formula, symmetry, method, result
Li5CdGeBi, R3m, HSE, theoretical smallest valence-to-conduction band separation at the same k-point 0.49 eV; theoretical density 5.04 g cm⁻³; energy above the convex hull of competing phases 21 meV/atom
LiMnF4, P2_1/c, HSE06+D3, theoretical smallest valence-to-conduction band separation at the same k-point 4.50 eV; theoretical density 3.53 g cm⁻³
Ba3Ge2O7, C2, r²SCAN, theoretical smallest valence-to-conduction band separation at the same k-point 4.57 eV
KMgBr3, R3m, HSE, theoretical smallest valence-to-conduction band separation at the same k-point 4.75 eV; theoretical density 2.95 g cm⁻³
RbTlSe, P-43m, HSE, theoretical smallest valence-to-conduction band separation at the same k-point 2.15 eV
Pb3WO6, P2_1/c, HSE, theoretical smallest valence-to-conduction band separation at the same k-point 2.69 eV
Cu2PtCl6, C2/m, HSE, theoretical smallest valence-to-conduction band separation at the same k-point 1.37 eV
Sr4Lu6O13, C2/m, r2SCANh, theoretical smallest valence-to-conduction band separation at the same k-point 4.48 eV; theoretical density 8.12 g cm⁻³; energy above the convex hull of competing phases 47 meV/atom
K2CuVS4, Fddd, HSE, theoretical smallest valence-to-conduction band separation at the same k-point 2.51 eV
Li5CuS3, Cccm, HSE, theoretical smallest valence-to-conduction band separation at the same k-point 3.43 eV
Na2NiC2, P-3m1, HSE, theoretical smallest valence-to-conduction band separation at the same k-point 0.50 eV
CaCuGaP2, P3m1, HSE, theoretical smallest valence-to-conduction band separation at the same k-point 0.08 eV